First-principles data

* tetragonal Sr2TiO4(110) on top of hexagonal CdSe(11-20): r²SCAN+rVV10 work of separation 0.678 J/m², shortest nearest-neighbor distance across the interface 2.22 Å, interfacial dipole shift -1.30 eV